DFT results

formula	symmetry	system	functional	remark	result
CaNiO3	I4/mcm	-	PBEsol	doubtful; without LO-TO splitting	highest Γ-point phonon frequency 656 1/cm
Ta2WC3	I4/mmm	(001) surface, 6.6 Å film	PBEsol	-	workfunction 3.73 eV
SrRu2GeP	#107	neutral interstitial oxygen, 25-atom supercell, referenced to the pure elements	PBEsol	-	formation energy -2.62 eV
SnGe5	#156	neutral tin on the germanium site (site 5 of 10), supercell size: 48 atoms	HSE06	-	calculated energy gap between occupied and unoccupied states 0.124 eV
Ta2WMo2Si3	#15	neutral tungsten on the tantalum site, 32-atom supercell, referenced to the pure elements	optB88-vdW	doubtful: it includes the strain energy of another functional's geometry	formation energy 0.63 eV
NbRhAl2	-	(110) surface slab, slab thickness of about 8 Å, surface indexed in the ordered cell	PBEsol	-	lattice constant a 4.142 angstrom; lattice parameter b 6.873 angstrom; mean nearest-neighbor separation 2.580 angstrom; thickness t measured between outermost atomic centres 6.329 angstrom
LiFeSi2O6 pyroxene	#15	(110) surface, 12.6 Å thick	HSE06	not the ground state	highest spin magnetic moment among all atomic sites 4.069 Bohr magnetons
Nb5MoSn2	#115	-	PBEsol	-	DOS near EF (about ±0.4 eV) 0.999 states/eV per atom
Y3PtPd2Sn3	#189	-	PBEsol	-	bulk modulus B 111 GPa
L12 Ni3Ge	-	(311) surface, 6.4 Å thick	HSE06	doubtful: it includes the strain energy of another functional's geometry	surface energy 2.14 J m⁻²
InGaAl3P5	#44	(100) surface, 7.8 Å thick	LDA	-	E_vac − E_CBM 4.41 eV
GeSiO4	Cmmm	-	r2SCAN+D3(BJ)-ATM	-	calculated minimum direct band gap 4.130 eV
Ca3MnNiO6	#167	neutral nickel on the manganese site, 44-atom supercell, referenced to the pure elements	r²SCAN	not the ground state	formation energy 3.39 eV
Ta3W2Mo3	#166	niobium incorporated on the tantalum sublattice, 1-in-12 replacement	r2SCAN+rVV10+SOC	-	substitution energy 0.17 eV
ordered In0.25Al0.75P	#8	(010) surface, 3.9 Å thick	HSE06	-	calculated bandgap 2.93 eV
ordered Mg0.5Zn0.5Rh	#123	neutral magnesium on the zinc site, supercell size: 32 atoms	r²SCAN	-	DOS near EF (about ±0.4 eV) 0.705 states/eV per atom